Simulation summary

When TaWRh6 (P4/mmm) is calculated with r²SCAN (remark: doubtful), the theoretical density is 14.24 g/cm3.